DFT results

Formula; System; Theory; Remark; Al segregation energy ΔE_seg (mid-film reference, negative when energetically preferred) [eV per Al]
slab model of the monoclinic HfO2 (-111) surface (P21/c, free-standing, 6 cation layers); no surface passivation, Al incorporated on Hf sites of the second cation layer from the top, 2 per 44 Å² cell along with 1 oxygen vacancy; r²SCAN+rVV10; this method missed its lab check; -0.400